At the r2SCAN+rVV10 level, the reaction SiCl2(g) → SiCl2* (addition to dangling bonds; the Si atom bridges the two sites) at the two atoms of one dimer (bare Ge and bare Ge) on Ge(001)-(2×1):H surface, apart from the reacting sites (2.56 nm² supercell) shows a length of the new Si-Ge bond in the product (shorter of two) of 2.35 Å and a length of the new Si-Ge bond in the product (longer of two) of 2.35 Å.
According to r2SCAN+rVV10, the reaction SiH3CH3(g) → SiH2CH3* + H* (dissociative adsorption) at two neighbouring rebonded atoms at a step's foot (bare Ge and bare Ge) on otherwise H-passivated Si(001)-2×1 surface with rebonded SB steps (4.73 nm² supercell) has a length of the new Si-Ge bond in the product of 2.37 Å and a length of the new H-Ge bond in the product of 1.54 Å.